DFT results

formula, system, theory, remark, "molecular E_ads, negative for exothermic adsorption [eV]"
a-SiO2 with a surface OH coverage of 4.1 per nm², "bis(cyclopentadienyl)ruthenium adsorbed on a full inhibitor layer of bis(dimethylamino)dimethylsilane (bound by SiMe2(NMe2)2 + H* → SiC4H12N* + C2H7N; 2.1 per nm²), less one molecule per cell,, 1.45 nm² cell", r²SCAN+rVV10, not checked against measurements; one patch of a glass that a learned potential made; the reference layer relaxed to a lower form; the slab has a lower form, -0.69